SG4 gives the (100) facet of tetragonal Nb2Mo in I4/mmm (8.0 Å film) a density of states within about 0.2 eV of the Fermi level of 1.041 states/eV per atom.
r²SCAN+rVV10 predicts that Pb at the Sn position (Pb_Sn) in tetragonal Pd2CuSn in P4/mmm (12.5% Pb) has a density of states within about 0.4 eV of the Fermi level of 0.394 states/eV per atom.
HISS predicts that the (110) facet of monoclinic SrSbS2I in P21/m (12.6 Å film) has an electron affinity of 3.74 eV.
r2SCAN meta-GGA gives monoclinic BaPtAuBiSb in P21/m a volume of 26.5 Å³ per atom.
DFT-LDA predicts that the (100) facet of tetragonal Sc2Zn2Sn in P4/mbm (13.6 Å film) has a density of states within about 0.2 eV of the Fermi level of 0.724 states/eV per atom.
r²SCAN+D3(BJ) predicts that Se at the S position (Se_S) (site 3 of 4) in hexagonal TaNb2WS8 in P-6m2 (1 in 32) has a lattice constant c of 24.61 Å.
r2SCAN meta-GGA predicts that Sr substituting for Ba in BaCa2Au2 in Cmc21 (1 in 6) has a lattice constant a of 4.373 Å, a lattice constant b of 14.74 Å, a lattice constant c of 9.784 Å, a mean distance from the doped site to its 18 nearest neighbours of 3.976 Å and a change in volume per atom of -0.490 %.
GGA-PBEsol predicts that hexagonal ScAuIn in P63/mmc has a density of states within about 0.2 eV of the Fermi level of 0.488 states/eV per atom.